With r²SCAN+rVV10, we obtain for TlH4F5 [#88] a mean atomic volume of 12.9 A^3/atom.

With PBEsol, we obtain for Cu4Zn2Sc2S7 [R3m] a mean atomic volume of 17.2 A^3/atom.